DFT results

zinc-blende AlP (F-43m), titanium interstitial defect (Ti_i) by DD-RSH-CAM (remark: a lower state may be missing; this method missed its lab check on levels) -> emission width at 300 K (electron capture at charge +2) 0.26 eV
wurtzite-phase Al0.67Sc0.33N(0001) layer between two gold (111) contacts held at the same potential, MFM stack with abrupt interfaces, single-domain FE of 8 cation layers, lower-fraction cation in ordered zigzag chains, FCC gold strained to the FE lattice by PBEsol in Quantum ESPRESSO on r2SCAN+rVV10 geometries (remark: the same calculation in HSE06 missed its lab check; an electrode reconstructed) -> electron barrier (interface that the polarization points away from) 1.80 eV, electron barrier (interface that the polarization points toward) 1.18 eV, hole barrier (interface that the polarization points away from) 0.80 eV, hole barrier (interface that the polarization points toward) 1.41 eV
reaction N2* → 2 N* on Al-terminated θ-CuAl2(001) by harmonic transition-state theory on r2SCAN+rVV10//rev-vdW-DF2 (remark: the same calculation in rev-vdW-DF2 missed its lab check on barriers) -> log10 of the backward rate constant in s⁻¹ (300 °C, per site at unit coverages) -17.2, log10 of the reaction probability per collision from the gas (300 °C) -6.0
beta-HTa2 (C222) by rev-vdW-DF2 (remark: not checked against measurements) -> formation energy -0.2 eV per atom; vs experiment: HTa2 (phase not stated): formation enthalpy -32.6 kJ/mol, or -0.113 eV/atom (single crystal, 298 K)
gas-phase ion-pair formation e⁻ + Ta(NtBu)(NMe2)3 → Ta(NtBu)(NMe2)2⁺ + NMe2⁻ + e⁻ by ωB97M-V//ωB97X-D3(BJ) (remark: not checked against measurements) -> thermochemical threshold energy at 0 K 9.47 eV
NO/hydroxylated m-HfO2(-111), OH density 2.3 nm⁻² terminal and 2.3 nm⁻² bridging, 0.76 intact molecules per nm² by RPBE-D3//r2SCAN+rVV10 (remark: not checked against measurements) -> adsorption energy (negative if bound) -0.38 eV
amorphous Ga2O3, Ga atom (with a share of the trapped electrons; neighbours O at 1.84, 1.89 and 1.94 Å; nearest metal Ga at 2.46 Å; 1.8 Å from the defect) at an O vacancy holding one H (charge -1; as H on metal; the missing O was bonded to 3 Ga; nearest metals Ga at 1.3 Å, Ga at 1.8 Å, Ga at 2.5 Å, Ga at 3.0 Å and Ga at 3.1 Å) by DFT (r2SCAN) (remark: a learned potential made the glass; metals trap two of the electrons, and in HSE06 such forms are almost never as stable as charge +1) -> gain of s electrons in the atom's sphere (relative to the same atom without the defect) 0.11
gas-phase reaction Cd(OEt)2 → Cd(OEt) + OEt by a collision-limit estimate on PBE0-D3(BJ) (remark: not checked against measurements) -> log10 of an upper bound on the high-pressure rate constant in s⁻¹ (200 °C) -8.5, log10 of an upper bound on the high-pressure rate constant in s⁻¹ (300 °C) -3.4, log10 of an upper bound on the high-pressure rate constant in s⁻¹ (400 °C) 0.1
amorphous In-Ga-Zn oxide (In:Ga:Zn = 5:1:6), O atom (bonded to 1 In, 1 Ga and 2 Zn; 2.74 Å from the defect) at an O vacancy holding one H (charge +1; as H on metal; the missing O was bonded to 2 In and 2 Zn; nearest metals Zn at 1.9 Å, In at 2.0 Å, In at 2.2 Å, Zn at 2.4 Å and Zn at 3.0 Å) by HSE06 on r2SCAN geometries (remark: such values missed their lab check; a learned potential made the glass; the sign means little, as η is near 1) -> quadrupole coupling C_Q of ¹⁷O -2.59 MHz
AlAs, tantalum substitutional on aluminum (Ta_Al), charge state 0, 2 unpaired spins by DFT (r2SCAN) -> displacement of Ta from the lattice site 0.00 Å
metal-insulator-metal structure with W(110) electrodes and an amorphous HfO2 dielectric, Hf atom (bonded to 5 O at 2.05 to 2.17 Å and 1 W at 3.32 Å; 2.7 Å into the amorphous HfO2 from the electrode's outer plane) in a stack by PBEsol ΔSCF on r2SCAN geometries (remark: atoms' shifts narrowly missed their lab check; one small model of the interface; the stack has a lower, rebuilt form; a final state screened by an electron from the metal, up to 1 eV under the poorly screened one; the oxide's binding energies are probably too high) -> difference of the Hf 4f binding energy from that of gaseous HfF4 (the solid's counted from the Fermi level, and the gas's from the vacuum level) -8.95 eV
a regular Si-Si bond near the interface of nitrided SiO2 on Si(001), 1.2 Å into the Si from interface 1, total charge 0, reaction: Si-Si + H2S → Si-SH + H-Si by hybrid DFT (HSE06) (remark: one path at one site in one model; not checked against measurements) -> forward barrier 2.09 eV, reverse barrier 1.07 eV, reaction energy (final less initial state) 1.02 eV
a-Al2O3 (7.2 OH/nm²), HCOOH adsorbed, supercell area of 1.11 nm² by optB88-vdW//r2SCAN+rVV10 (remark: not checked against measurements; includes a surface proton's move; one patch of a glass that a learned potential made; the slab has a lower form) -> molecular adsorption energy (negative if bound) -1.24 eV
one Hf atom on free-standing pristine monolayer 1T-PtSe2, where it lands by r2SCAN+rVV10 -> Bader charge of Hf 2.05 e, Hirshfeld moment of Hf 0.00 μB, net spin moment 0 μB, shortest Hf-Pt distance 2.50 Å, shortest Hf-Se distance 2.56 Å
a-Si3N4 with an areal density of 4.3 per nm² for NH2 and 4.3 per nm² for NH, octylphosphonic acid adsorbed, supercell area of 2.33 nm² by transition-state theory on r2SCAN+rVV10 (remark: not checked against measurements; one patch of a glass that a learned potential made; the slab has a lower form) -> Arrhenius activation energy of molecular desorption (250 °C) 1.88 eV, log10 of the prefactor of molecular desorption in s⁻¹ (250 °C) 22.0, log10 of the rate constant of molecular desorption in s⁻¹ (150 °C) -0.4, log10 of the rate constant of molecular desorption in s⁻¹ (250 °C) 3.9, log10 of the rate constant of molecular desorption in s⁻¹ (350 °C) 6.8, log10 of the rate constant of molecular desorption in s⁻¹ (450 °C) 8.9
one B solute atom at a top-plane substitutional site of the Ir(211) stepped surface, relaxed B position: off-site by RPBE on rescaled rev-vdW-DF2 geometries (remark: the same calculation in rev-vdW-DF2 missed its lab check on pure metals) -> substitution energy (B taken from gaseous BH3 minus 3/2 H2, Ir returned to solid Ir) -1.22 eV, segregation energy (from the like site 4.6 Å deep, negative if this site is favored) -1.89 eV